Calculated properties

With SevenNet-l3i5 (machine-learned potential), we obtain for tetragonal La4CoBi2 (I4/mmm) (remark: without LO-TO splitting) a highest phonon wavenumber at q = 0 (without LO–TO splitting) of 140 cm-1.
With SevenNet-0 (machine-learned potential), we obtain for tetragonal SrCaRu2O6 (P4/mmm) (remark: without LO-TO splitting) a highest phonon wavenumber at q = 0 (without LO–TO splitting) of 637 cm-1.
Calculations on tetragonal Rb2GeBr4 (I4/mmm) with PET-MAD-S 1.6 (machine-learned potential) (remark: without LO-TO splitting) yield a highest phonon wavenumber at q = 0 (without LO–TO splitting) of 125 cm-1.
With PET-MAD-S 1.6 (machine-learned potential), we obtain for Ta4VB6 (Cmmm) (remark: without LO-TO splitting) a highest phonon wavenumber at q = 0 (without LO–TO splitting) of 910 cm-1.
With PET-OMat-S (machine-learned potential), we obtain for orthorhombic Al8P5As3 (Amm2) (remark: without LO-TO splitting) a highest phonon wavenumber at q = 0 (without LO–TO splitting) of 444 cm-1.
With PET-OMat-S (machine-learned potential), we obtain for monoclinic Ca3MgZn2N2P2 (Pm) (remark: without LO-TO splitting) a highest phonon wavenumber at q = 0 (without LO–TO splitting) of 584 cm-1.
Calculations on monoclinic Sr3Cd4Si2 (C2/m) with PET-MAD-S 1.6 (machine-learned potential) (remark: without LO-TO splitting) yield a highest phonon wavenumber at q = 0 (without LO–TO splitting) of 253 cm-1.
With CHGNet 0.3.0 (machine-learned potential), we obtain for Mg3MnN2O (P4/mmm) (remark: without LO-TO splitting) a highest phonon wavenumber at q = 0 (without LO–TO splitting) of 672 cm-1.
Calculations on hexagonal FeCo3 (P63/mmc) with DFT (PBEsol) (remark: without LO-TO splitting) yield a highest phonon wavenumber at q = 0 (without LO–TO splitting) of 302 cm-1.
With PET-OMat-S (machine-learned potential), we obtain for rhombohedral Ta2Co3Ir (R-3m) (remark: without LO-TO splitting) a highest phonon wavenumber at q = 0 (without LO–TO splitting) of 350 cm-1.
Calculations on rhombohedral SrScS2 (R-3m) with PET-OMAD-S (machine-learned potential) (remark: without LO-TO splitting) yield a highest phonon wavenumber at q = 0 (without LO–TO splitting) of 299 cm-1.
With HSE06+D3(BJ), we obtain for monoclinic KrF3 (P21/c) (at 1.5 GPa) (remark: without LO-TO splitting) a highest phonon wavenumber at q = 0 (without LO–TO splitting) of 614 cm-1.
With PET-OMAD-S (machine-learned potential), we obtain for orthorhombic SbGa2Al4P7 (Imm2) (remark: without LO-TO splitting) a highest phonon wavenumber at q = 0 (without LO–TO splitting) of 460 cm-1.
Calculations on Ba2SrZr2HfO9 (P-3m1) with SevenNet-0 (machine-learned potential) (remark: without LO-TO splitting) yield a highest phonon wavenumber at q = 0 (without LO–TO splitting) of 778 cm-1.
Calculations on monoclinic Ir4Rh2NiAl7 (C2/m) with PET-OMat-S (machine-learned potential) (remark: without LO-TO splitting) yield a highest phonon wavenumber at q = 0 (without LO–TO splitting) of 366 cm-1.
With HSE06 hybrid DFT, we obtain for tetragonal ZnSc2GeN4 (I-42m) (remark: without LO-TO splitting) a highest phonon wavenumber at q = 0 (without LO–TO splitting) of 726 cm-1.